formula & symmetry & system & method & remark & result \\
\hline
Pd6Au5Zn & #71 & substitutional Pt on the Au site (site 2 of 3), 10% Pt substitution & SCAN+rVV10 & - & DOS near EF (about ±0.4 eV) 0.725 states/eV per atom \\
CdZnO2 & #33 & (010) surface, 6.9-Å-thick slab & HSE & - & electron affinity 4.32 eV \\
PtAgBi6 & #148 & substitutional Cd on the Ag site, 1 of 4 replaced & r²SCAN & doubtful & DOS near EF (about ±0.4 eV) 0.468 states/eV per atom \\
ZrSiSe4 & I41/a & - & r²SCAN & - & mean atomic volume 22.3 Å³/atom \\